Task: estimate the LDA result for Ni$_{2}$Zr$_{5}$ in C2/c.
Answer: calculated E$_{gap}$ 0.0 eV

Q: What does HSE06 give for HfSi$_{2}$Ta$_{2}$Zr in I4mm?
A: The calculated E$_{gap}$ is 0.0 eV.

Task: estimate the mBEEF result for the (11$\bar{2}$0) face of BaCoLa$_{2}$ in P$\bar{3}$m1 (film thickness 8.1 Å).
Answer: calculated E$_{gap}$ 0.0 eV

Task: estimate the r²SCAN+SOC result for the (110) face of IrRuScZr in F$\bar{4}$3m (film thickness 11.4 Å).
Answer: calculated E$_{gap}$ 0.0 eV

Task: estimate the HSE06 result for AuMn$_{3}$Ta$_{2}$ in P6$_{3}$/mmc.
Answer: calculated E$_{gap}$ 0.0 eV

Task: estimate the PBEsol result for CPb3 in Pmmn.
Answer: calculated E$_{gap}$ 0.0 eV

Q: What does HSEsol give for the (110) face of Co$_{2}$TaTi in P4/mmm (film thickness 4.0 Å)?
A: The calculated E$_{gap}$ is 0.0 eV.

Q: What does HSE06 give for La2Co2Ge2N in C2/m?
A: The calculated E$_{gap}$ is 0.0 eV.

Task: estimate the HSE06 result for the (110) surface of HfTiSe4 in Imma (12.9 Å film).
Answer: calculated E$_{gap}$ 0.7 eV

Task: estimate the r2SCAN result for Ca2Mg3Au2Ga in Cm.
Answer: calculated E$_{gap}$ 0.0 eV

Q: What does HSE06 give for NbSi$_{2}$Ti$_{3}$ in Fmm2?
A: The calculated E$_{gap}$ is 0.0 eV.

Task: estimate the r²SCAN+SOC result for the (101) surface of Mg4YPt5 in P4/mmm (9.8 Å film).
Answer: calculated E$_{gap}$ 0.0 eV

Task: estimate the HSE12s result for the (11-20) surface of InSnBi in P3m1 (6.8 Å film).
Answer: calculated E$_{gap}$ 0.0 eV

Q: What does HSE06 give for the (10$\bar{1}$0) face of CuInSc in P$\bar{6}$2m (film thickness 19.0 Å)?
A: The calculated E$_{gap}$ is 0.0 eV.

Q: What does M06-SX give for Al$_{2}$CaIn$_{2}$Se$_{7}$SrTe in P1?
A: The calculated E$_{gap}$ is 2.5 eV.

Q: What does LDA give for Pd6AlIn in Fm-3m?
A: The calculated E$_{gap}$ is 0.0 eV.

Q: What does r²SCAN+SOC give for the (110) surface of La2Ni2Ga in Cmmm (11.3 Å film)?
A: The calculated E$_{gap}$ is 0.0 eV.

Task: estimate the HSE06 result for CaPb4Se5 in I4/m.
Answer: calculated E$_{gap}$ 1.5 eV

Task: estimate the HSE06 result for the (010) surface of Ga4AlP4Sb in Cm (5.9 Å film).
Answer: calculated E$_{gap}$ 0.9 eV

Q: What does HSE06 give for Ge$_{2}$NiOsSi$_{2}$Y$_{2}$ in Pm?
A: The calculated E$_{gap}$ is 0.0 eV.

Task: estimate the HISS+SOC result for HfP$_{2}$Y in R$\bar{3}$m.
Answer: calculated E$_{gap}$ 0.0 eV

Task: estimate the PBEsol+DMFT result for CuPd$_{3}$Pt$_{2}$ in P4/mmm.
Answer: calculated E$_{gap}$ 0.0 eV

Task: estimate the PBEsol result for the (10$\bar{1}$0) face of Pd$_{5}$Zn in P$\bar{6}$2m (film thickness 16.3 Å).
Answer: calculated E$_{gap}$ 0.0 eV

Task: estimate the sX-LDA result for the (11$\bar{2}$0) face of MgPb$_{2}$SSe$_{2}$ in P3m1 (film thickness 6.1 Å).
Answer: calculated E$_{gap}$ 1.1 eV

Q: What does HSE06 give for KCd2Zn2As3 in R-3m?
A: The calculated E$_{gap}$ is 0.5 eV.

Q: What does HSE06 give for Ag$_{4}$S$_{6}$SeTe in P1?
A: The calculated E$_{gap}$ is 2.5 eV.

Task: estimate the PBEsol result for Ag$_{2}$AuCu$_{5}$ in Cmmm.
Answer: calculated E$_{gap}$ 0.0 eV

Q: What does HSE06 give for the (010) surface of Cu5P2 in Ibam (11.1 Å film)?
A: The calculated E$_{gap}$ is 0.0 eV.

Task: estimate the r²SCAN+SOC result for the (110) surface of IrRhZnAl in F-43m (8.4 Å film).
Answer: calculated E$_{gap}$ 0.0 eV

Task: estimate the rev-vdW-DF2 result for a (101) surface slab of CuIn$_{4}$Ni (~7 Å slab cut parallel to {111} of the cubic parent structure, with Sn occupying the outermost In sites).
Answer: calculated E$_{gap}$ 0.0 eV

Task: estimate the HISS result for the (001) surface of YPt4Ge in Pmma (13.7 Å film).
Answer: calculated E$_{gap}$ 0.0 eV

Task: estimate the HSE06 result for Ge$_{11}$O$_{16}$Pb in C222.
Answer: calculated E$_{gap}$ 1.8 eV